[DFT-LDA] LiFeSSe (P3m1, trigonal): DOS within ~0.4 eV of EF = 0.656 states/eV per atom
[DFT (PBE)] Ir₂PtCuAl₄ (Pm, monoclinic): DOS within ~0.4 eV of EF = 0.455 states/eV per atom